Simulation summary

Task: estimate the r²SCAN result for Zr2Co2Al (space group C2/m).
Answer: theoretical energy gap 0.0 eV

Task: estimate the HSE result for the (11-20) surface of Ti4AlC2S (space group P-6m2) (6.2 Å film).
Answer: theoretical energy gap 0.0 eV